With r2SCAN+rVV10, we obtain for C14H14Cl2CuN2 [#2] a zz component of the Cu electric-field-gradient tensor in its principal axis system of -9.28 ×10²¹ V/m², a ηQ(Cu) of 0.03, an unsigned quadrupole coupling constant (QCC) of Cu of 49.4 MHz and a highest NQR transition frequency for Cu of 24.7 MHz.

With r2SCAN meta-GGA, we obtain for Sr4Sn4O11 [#1] an electron effective mass mn* (density of states) of 1.2 m₀, an effective DOS Nc (T = 300 K) of 3.2e+19 cm^-3, a gap to the next-higher conduction band of 1.84 eV, an effective mass of holes of 0.98 m₀, a hole DOS mass mdh of 1.5 m₀ and an effective density of states for holes at T = 300 K of 4.4e+19 cm^-3.

With r2SCAN meta-GGA, we obtain for CeNi2Al5 [Immm] a stiffness coefficient c11 of 196 GPa, a stiffness coefficient c12 of 70.6 GPa, a stiffness coefficient c13 of 37.1 GPa, a stiffness coefficient c22 of 189 GPa, a stiffness coefficient c23 of 71.7 GPa and a stiffness coefficient c33 of 169 GPa.

With r2SCAN meta-GGA, we obtain for Lu2NiSn6 [#65] a stiffness coefficient c11 of 140 GPa, a stiffness coefficient c12 of 38.6 GPa, a stiffness coefficient c13 of 59.5 GPa, a stiffness coefficient c22 of 113 GPa, a stiffness coefficient c23 of 38.0 GPa and a stiffness coefficient c33 of 123 GPa.

Calculations on Na4Al3Si9O24Cl [#1] with r2SCAN meta-GGA yield a zz component of the Cl electric-field-gradient tensor in its principal axis system of -3.66 ×10²¹ V/m², a ηQ(Cl) of 0.12, an unsigned quadrupole coupling constant (QCC) of Cl of 7.24 MHz and a highest NQR transition frequency for Cl of 3.63 MHz.

With r2SCAN+rVV10, we obtain for C30H22Br8Cd2N4O12 [#2] a band gap pressure coefficient of -36.2 meV/GPa, a calculated band gap volume deformation potential of 0.62 eV, a calculated rate of change of the minimum vertical gap with the natural logarithm of volume of 0.81 eV and a bulk modulus of elasticity of 17.0 GPa.

Calculations on SrEuPBr [#160] with r2SCAN+rVV10 yield a saturation magnetisation μ_0M_s of 0.68 T and a DOS spin polarization at EF of 97 %.

With r2SCAN+U, we obtain for CoMnGaO4 [P4122] a magnetic moment of 0.00 Bohr magnetons per atom.